First-principles data

Crystal & Space group & Case & Theory & Remark & E_vac − E_F [eV] \\
\hline
CoMnS3 & P21/m & (100) surface, 17.0 Å film & r2SCAN & doubtful & 5.59 \\
monoclinic BiAlS₂ (010) & P2/c & d_slab = 10.5 Å & PBEsol & - & 4.94 \\
tetragonal AlNiPt₂Co₂ (110) & P4mm & d_slab = 7.6 Å & LDA & - & 5.05 \\
tetragonal PdVNb₆ (100) & I4/mmm & d_slab = 11.4 Å & PBEsol & - & 4.44 \\